DFT results

According to HSE06 on r2SCAN geometries, a Zn atom (bonded to 5 O; 2.54 Å from the defect) at interstitial H (charge +1; as a hydroxyl; nearest metals Zn at 2.5 Å, Zn at 2.5 Å, Zn at 2.5 Å, In at 2.7 Å and In at 2.8 Å) in amorphous In-Zn oxide (In:Zn = 1:1) (remark: such values missed their lab check; a learned potential made the glass; includes a lasting rearrangement of the glass) has a quadrupole coupling C_Q of ⁶⁷Zn of -22.6 MHz.

At the PBEsol ΔSCF on HSE06 geometries level, a Ga atom (bonded to 4 O at 1.81 to 1.87 Å; 3.4 Å from the defect's centre; 0.2 Å into the amorphous In3GaZn2O8 from the interface) at an O vacancy with added NH (charge +3; spin moment 1 μB; 1.0 Å into the amorphous In3GaZn2O8 from the interface) in a stack of amorphous Al2O3 on amorphous In3GaZn2O8 (remark: atoms' shifts narrowly missed their lab check; one small model of the interface; the mean of any spin-split line; includes a wider rearrangement of the stack; atoms move off their sites) shows a core-level Ga 2p binding-energy shift (relative to the mean line inside the amorphous In3GaZn2O8 without the defect) of 0.56 eV.

According to harmonic transition-state theory on RPBE//rev-vdW-DF2, the reaction SiHCl3* → SiHCl2* + Cl* on Si-terminated tetragonal WSi2(112) precovered with 8.0 Cl per nm² (1.24 nm² cell) (remark: the layer has a lower arrangement that the search missed; the surface itself rearranges; counts from the reactant's rearranged layer; the top may be too high, as its layer is in a higher form than the reactant's; may include a further rebuilding of the surface) has a log10 of the reaction probability per collision from the gas (300 °C, if the layer doesn't block it) of -48.9.

At the r²SCAN level, diffusion of the Si self-interstitial along the coincidence interface of tetragonal MoSi2(110) with N-terminated WC-type TaN(0001) (4:9 coincidence cell, rotation angle 0.1°, TaN strained by 2.8% and 2.5%) (remark: this method missed its lab check; an idealized interface) shows a migration barrier in the easiest direction minus the bulk's, plus the segregation energy of -4.99 eV.